* CaZrAs (P4/nmm, No. 129): r²SCAN maximum ρλ over the transport axes 728 ×10⁻¹⁶ Ω m²
* BaMg9Pt2 (I41/amd, No. 141): r²SCAN real part of the dielectric function at 633 nm -13, imaginary relative permittivity (2nk) at 633 nm 15
* CrVS3 (R-3, No. 148): r²SCAN mean Bader atomic volume of chromium 9.5 Å^3, mean Bader atomic volume of vanadium 9.6 Å^3, mean Bader atomic volume of sulfur 22.0 Å^3
* Zr4P3S (R-3m, No. 166): r²SCAN bulk modulus 130 GPa
* C12H14FeN2O2S2 (P-1, No. 2): r2SCAN+rVV10 average volume per atom 9.8 Å3/atom
* Ag2FeCrO4 (P-3m1, No. 164): r2SCAN+U NN Cr–O separation 2.00 Å, NN Fe–O separation 2.03 Å, NN Ag–O separation 2.09 Å
* Y3AuN (Pm-3m, No. 221): r²SCAN optical reflectivity R at 450 nm 46 %, optical reflectivity R at 550 nm 45 %, optical reflectivity R at 633 nm 36 %, optical reflectivity R at 650 nm 35 %
* La4Ni2Pd5 (P2/m, No. 10): r²SCAN ⟨ε2^inter⟩ (800–2500 nm) 28
* Rh6PtGa (C2/m): r²SCAN shear modulus 112 GPa, Young's modulus E 294 GPa, Poisson's ratio (μ) 0.31, mass per unit volume 13.1 g cm⁻³, bulk modulus of elasticity 261 GPa, universal elastic anisotropy index 0.38
* MnFePt6 (P4/mmm, No. 123): r²SCAN Bader partial charge averaged over Mn sites 1.12 e, Bader partial charge averaged over Fe sites 1.06 e, Bader partial charge averaged over Pt sites -0.36 e
* Ba2(ClO2)4·7H2O (C2/c, No. 15): r2SCAN+rVV10 shifted to the HSE06 gap static refractive index n(0) 1.65, high-frequency dielectric constant 2.72, refractive index at a wavelength of 589 nm 1.67, Δn(λ → ∞) 0.090, Δn at 589 nm 0.095, Abbe value 52
* Mo2CoIr5 (Amm2, No. 38): r²SCAN orbital-resolved DOS at EF for Mo 4d (eV⁻¹ per Mo atom) 0.76, orbital-resolved DOS at EF for Co 3d (eV⁻¹ per Co atom) 0.67, orbital-resolved DOS at EF for Ir 5d (eV⁻¹ per Ir atom) 0.51